Computed values

Compound  Functional  Remark  Thermochemical threshold energy at 0 K [eV]
gas-phase dissociative ionization e⁻ + SiH2(OMe)2 → SiH2(OMe) + OCH3⁺ (rearranged) + 2 e⁻  CCSD(T)//ωB97X-D3(BJ)  not checked against measurements  12.25